First-principles data

| Formula | Symmetry | Functional | Result |
|---|---|---|---|
| beta-Cu2HgI4 | I-42m | r²SCAN+rVV10 | average Bader charge of Cu 0.38 e; average Bader charge of Hg 0.41 e; average Bader charge of I -0.29 e |
| Mn2HfF8 | C2/m | r²SCAN+U | average Bader charge of Mn 1.68 e; average Bader charge of Hf 2.93 e; average Bader charge of F -0.79 e |
| Rh10BP4 | R-3m | DFT (r2SCAN) | average Bader charge of Rh -0.04 e; average Bader charge of B 0.08 e; average Bader charge of P 0.09 e |
| Mg7Sn | P-6m2 | DFT (r2SCAN) | average Bader charge of Sn -3.06 e |